First-principles data

RPBE ΔSCF on r²SCAN+rVV10 geometries predicts that a C atom (bonded to 2 C and F, and to Si of the surface) of intact adsorbed hexafluorobutadiene on pristine C54 TiSi$_{2}$(001) (0.64 nm⁻² coverage) (remark: not checked against measurements; the thin slab distorts; the surface is metastable, as it has a lower form; at best metastable, as a reacted form is lower) has a core-level C 1s binding-energy shift (relative to C bonded to 2 C and F in gaseous C4F6, after adding the adsorbate-free surface's work function) of -4.24 eV.
HSE06 ΔSCF on r²SCAN+rVV10 geometries gives a C atom (bonded to 3 H and Si; C-Si 1.87 Å) of intact adsorbed SiMe2(NMe2)2 on clean (10-10) surface of AlN (1.08 nm⁻² coverage) (remark: not checked against measurements; at best metastable, as a reacted form is lower) a C 1s binding energy shift relative to C bonded to 3 H and one Si in gas-phase SiMe2(NMe2)2 of 1.23 eV.